DFT results

We ran an optimally tuned hybrid (PBE-based) on parakeldyshite (Na2O7Si2Zr) and found that its tuned share of exact exchange at short range is 33.1 % and its spread of the Wannier function that it's tuned on is 0.97 Å².
We ran hybrid DFT (HSE06) on cesium strontium chloride (Pnma, orthorhombic) and found that its calculated least direct gap is 6.81 eV and its calculated band gap with spin-orbit coupling is 6.76 eV.
When La2Ge5 (Cmmm) is calculated with r²SCAN+rVV10, the net moment is 0.00 μB/atom.
We ran hybrid DFT (HSE06) on As2SeTe2 (R-3m, rhombohedral) and found that its calculated band gap is 0.73 eV. When As2SeTe2 (amorphous) is measured, the optical gap is 0.83 eV (298 K, photon energy where absorption coefficient is about 8 cm-1, optical transmission).
When Li2AuGa (F-43m) is calculated with DFT (r2SCAN), the energy of formation is -0.53 eV/atom.
When ilmenite cobalt(II) titanate (temperature: 300) is calculated with Boltzmann equation in r²SCAN, the mean width of the phonons, as a share of their frequency, at 300 K by the Boltzmann equation in r2SCAN is 2.40 % and the share of the lattice thermal conductivity that is tunnelling between modes at 300 K by the Boltzmann equation in r2SCAN is 5.49 %.
We ran DFT (r2SCAN) on orthorhombic calcium bismuth niobate and found that its density is 6.96 g/cm³, its energy above competing phases is -26 meV/atom and its cohesive energy is 5.72 eV/atom.
We ran DFT (r2SCAN) on O11P2SrTa2 (R-3m, rhombohedral) and found that its shear modulus is 59 GPa and its Young's modulus is 146 GPa.
We ran DFT (r2SCAN) on B23Ni32S (Pm, monoclinic) (no spin) and found that its density is 7.67 g/cm³, its cohesive energy is 5.52 eV/atom and its states at Fermi level is 0.408 per eV per atom.
When Cu2Ge3Hf3 (Cmcm, orthorhombic) is calculated with r²SCAN+rVV10, the shear modulus is 83 GPa and the Young's modulus is 210 GPa.
We ran r²SCAN+U on double perovskite strontium iron tungstate and found that its shear modulus is 52 GPa and its Young's modulus is 140 GPa.
We ran DFT (r2SCAN) on CaPtZn(210) surface (Pnma, orthorhombic) and found that its work function is 3.29 eV.
We ran DFT (r2SCAN) on TaNb3V4O20 (Pm) and found that its volume is 16.5 Å³/atom.
We ran DFT (r2SCAN) on Ni4PdPt3 (P4/mmm, tetragonal) and found that its volume is 13.1 Å³/atom.
When Ca8La8NiCo7Nb8O48 (P1) is calculated with r²SCAN+U, the energy of formation is -3.04 eV/atom.
We ran DFT (PBEsol) on HfMnSb2 (P-3m1, trigonal) and found that its shear modulus is 46 GPa and its Young's modulus is 115 GPa.